Simulation summary

Within r2SCAN, the (0001) surface of LaPd5 (space group P6/mmm) is found to have a surface formation energy of 1.5 J/m2.
Within r2SCAN, the Mg4Zn12Te15Se (311) surface (space group Cm) is found to have a surface formation energy of 0.3 J/m2.
the LaPt4Ga6 (11-21) surface (space group P-6m2) was studied in r2SCAN+rVV10, where its surface formation energy equals 1.4 J/m2.
the Ti5In2C3 (0001) surface (space group R-3m) was studied in r2SCAN, where its surface formation energy equals 1.8 J/m2.
Within PBEsol, the Y3Ag3Ga8 (011) surface (space group Immm) is found to have a surface formation energy of 1.2 J/m2.
Within r2SCAN, the Sc5SiSe5 (101) surface (space group C2/m) is found to have a surface formation energy of 0.6 J/m2.
Within r2SCAN, the ZrSn2 (10-11) surface (space group P6_222) is found to have a surface formation energy of 1.1 J/m2.
the ZnInGeAs3 (130) surface (space group C222_1) was studied in r2SCAN, where its surface formation energy equals 0.6 J/m2.
Within r2SCAN, the ZrGe11N16 (10-1) surface (space group Pm) (remark: may be polar) is found to have a surface formation energy of 1.8 J/m2.
Within r2SCAN, the (114) surface of MgNiIn4 (space group I4/mcm) (no spin) is found to have a surface formation energy of 0.6 J/m2.
the YPtZn (112) surface (space group Pnma) was studied in r2SCAN, where its surface formation energy equals 1.3 J/m2.
Within r2SCAN, the YSi2 (021) surface (space group Cmcm) is found to have a surface formation energy of 0.7 J/m2.
Within r2SCAN+rVV10, the CdMoN2 (10-15) surface (space group P6_3mc) is found to have a surface formation energy of 1.6 J/m2.
the TiMoN2 (10-10) surface (space group P6_3/mmc) was studied in r2SCAN, where its surface formation energy equals 1.3 J/m2.
Within r2SCAN, the KCu2AsS3 (2-10) surface (space group P-1) is found to have a surface formation energy of 0.3 J/m2.
the Li3WO4 (010) surface (space group P2/c) was studied in r2SCAN, where its surface formation energy equals 0.8 J/m2.